Simulation summary

With r²SCAN, we obtain for orthorhombic FeTeS (Pmn21, no. 31) a mean Bader basin volume V_Bader of Fe of 10.7 Å3, a mean Bader basin volume V_Bader of Te of 22.3 Å3 and a mean Bader basin volume V_Bader of S of 18.8 Å3.
Calculations on orthorhombic CuAg2Ga8 (Immm, no. 71) with r²SCAN yield a mean Bader basin volume V_Bader of Cu of 14.6 Å3, a mean Bader basin volume V_Bader of Ag of 20.2 Å3 and a mean Bader basin volume V_Bader of Ga of 17.6 Å3.